Calculated properties

Within PBE+D3(BJ), a neutral S monovacancy (VS) in 2H-TaS2 (24-atom simulation cell) (remark: doubtful) is found to have an average DOS within approximately ±0.4 eV of the Fermi level of 0.493 states/eV per atom.

Neutral H in an interstitial position (H_i) in cubic TaV4Cr (space group F-43m, No. 216) (24-atom simulation cell) was studied in TPSS, where its average DOS within approximately ±0.4 eV of the Fermi level equals 0.677 states/eV per atom.

CsCl-type CoSi (space group Pm-3m) was studied in PBEsol, where its average DOS within approximately ±0.4 eV of the Fermi level equals 0.701 states/eV per atom, its spin polarization near E_F equals -32.39 % and its largest atomic spin magnetic moment equals 0.473 Bohr magnetons.

Neutral O in an interstitial position (O_i) in trigonal ZrTe2 (space group P-3m1, No. 164) (27-atom simulation cell) was studied in LDA, where its average DOS within approximately ±0.4 eV of the Fermi level equals 0.341 states/eV per atom.

Within PBEsol, P replacing Ge (PGe) (site 2 of 6) in triclinic ordered Sn0.25Ge0.375Si0.375 (space group P1, No. 1) (1 of 12 replaced) is found to have an average DOS within approximately ±0.4 eV of the Fermi level of 0.129 states/eV per atom.

Within LDA, tetragonal CoGa3 (space group P42/mnm, No. 136) is found to have an average DOS within approximately ±0.4 eV of the Fermi level of 0.409 states/eV per atom.

A neutral Al monovacancy (VAl) in CsCl-type NiAl (32-atom simulation cell) was studied in PBEsol, where its average DOS within approximately ±0.4 eV of the Fermi level equals 0.470 states/eV per atom.

Within PBE, trigonal TiMo3N4 (space group P-3m1, No. 164) is found to have an average DOS within approximately ±0.4 eV of the Fermi level of 0.390 states/eV per atom.

Within LDA, neutral H in an interstitial position (H_i) in trigonal Al2Ni (space group P-3m1, No. 164) (27-atom simulation cell) is found to have an average DOS within approximately ±0.4 eV of the Fermi level of 0.412 states/eV per atom.

MoReS4 (space group Cc) was studied in r2SCAN+D3(BJ), where its average DOS within approximately ±0.4 eV of the Fermi level equals 0.474 states/eV per atom.

Within LDA, neutral antisite Sn on the S sublattice (SnS) (next to 2 Ge and 1 Si) in monoclinic SnSiGe2S4Se4 (space group Pm, No. 6) (24-atom simulation cell) is found to have an average DOS within approximately ±0.4 eV of the Fermi level of 0.240 states/eV per atom.

Within rSCAN, Cu replacing Ni (CuNi) (site 2 of 2) in tetragonal Ru3IrNi2Al6 (space group P4mm, No. 99) (1 of 4 replaced) (remark: doubtful: the average over energy may be far from the value at the Fermi level itself, and can even change the other way) is found to have an average DOS within approximately ±0.4 eV of the Fermi level of 0.335 states/eV per atom.